Simulation summary

- Zr4Si2CN (space group P-3m1): optB86b-vdW volume per atom 15.7 A^3/atom
- AlGa2In2N5 (space group R-3m, no. 166): DFT (r2SCAN) volume per atom 10.4 A^3/atom